DFT results

CoNi [R3̄m] by r2SCAN meta-GGA → field gradient Vzz (Co) 0.85 ×10²¹ V/m², field gradient's asymmetry (Co) 0.00, quadrupole coupling size (Co) 8.63 MHz, highest NQR line (Co) 1.85 MHz, field gradient Vzz (Ni) 0.67 ×10²¹ V/m², field gradient's asymmetry (Ni) 0.00
Ca₂YCu [P4mm] by r2SCAN meta-GGA → plasma frequency 2.94 eV, rms Fermi velocity 4.00 ×10⁵ m/s, resistivity times mean free path 24.9 ×10⁻¹⁶ Ω m², lowest plasma frequency 2.84 eV, highest plasma frequency 3.13 eV, resistivity times mean free path along best axis 22.2 ×10⁻¹⁶ Ω m²
Sc3AuGa2 [P4/mmm] by r2SCAN meta-GGA → resistivity times mean free path along worst axis 29.2 ×10⁻¹⁶ Ω m²
RbHgNpTe₃ [Cmcm] by r2SCAN+rVV10 → other spins edge below the valence band top 0.87 eV, other spins edge above the conduction band bottom 0.06 eV
AgSbH₂F₈ [P1̄] by r2SCAN+rVV10 → nearest neighbours (H–F) 0.95 Å, nearest neighbours (Sb–F) 1.87 Å, nearest neighbours (Ag–F) 2.42 Å
LiBBr4 [P-42c] by r2SCAN+rVV10 shifted to the HSE06 gap → onset of direct absorption at 1 per μm 6.23 eV, computed onset above band gap 0.37 eV, onset of direct absorption at 10 per μm 6.74 eV, direct absorption at 589 nm 0.00 per μm, efficiency of an ideal solar cell 0.5 μm thick by direct absorption 0.0 %
SrIrZnSn2 [P4/nmm] by r2SCAN meta-GGA → states at the Fermi level per eV per atom of its element (Sr 4d) 0.35, states at the Fermi level per eV per atom of its element (Ir 5d) 0.56, states at the Fermi level per eV per atom of its element (Zn 3d) 0.008, states at the Fermi level per eV per atom of its element (Sn 5s) 0.038, states at the Fermi level per eV per atom of its element (Sn 5p) 0.41
Y₄N₂Te₃ [P2₁/c] by HSE06 hybrid DFT → computed band gap 2.30 eV
NaAtBr₂ [R3̄m] by r2SCAN+rVV10 → energy above hull 48 meV/atom, density 4.49 g/cm³, formation energy with spin-orbit coupling -0.958 eV/atom
Ti₃NbIn [Cmcm] by r2SCAN meta-GGA → site moments (Nb) -0.11 μB
In3SbTe2 [Immm] by r2SCAN+rVV10 → interband ε2 (0.5 eV) 34, interband ε2 (0.75 eV) 11, interband ε2 (1 eV) 6.6, interband ε2 (1.25 eV) 6.6, interband ε2 (1.5 eV) 8.4, interband ε2 (2 eV) 22
SrRu₂BP [I4mm] by r2SCAN meta-GGA → mean Bader charge (Sr) 1.43 e, mean Bader charge (Ru) -0.28 e, mean Bader charge (B) -0.33 e, mean Bader charge (P) -0.54 e
In₂Ga₈Al [P4/mmm] by r2SCAN meta-GGA → permittivity at 633 nm (ε1) -34, permittivity at 633 nm (ε2) 27
TaVP [P6̄2m] by r2SCAN meta-GGA → electrons per atom (filled shells, Ta 5d) 4.2, band centre from the Fermi level (filled shells, Ta 5d) -3.24 eV, electrons per atom (filled shells, V 3d) 4.1, band centre from the Fermi level (filled shells, V 3d) -1.93 eV, electrons per atom (filled shells, P 3p) 3.6, band centre from the Fermi level (filled shells, P 3p) -5.42 eV
Sr₂Pt₄Zn₃Si [P4̄m2] by r2SCAN meta-GGA → interband ε2 (3 eV) 8.7, interband ε2 (5 eV) 4.6
Sc₃Pd₂Si₄ [C2/m] by r2SCAN meta-GGA → formation energy -0.88 eV/atom